formula & space group & functional & K quadrupolar coupling magnitude [MHz] & highest nuclear quadrupole resonance frequency of potassium [MHz] & electric field gradient (EFG) Vzz at fluorine nuclei [×10²¹ V/m²] & EFG asymmetry parameter η at the F site \\
\hline
Cs2KNpF6 & R-3m & r2SCAN+U & 0.568 & 0.284 & -0.146 & 0.87 \\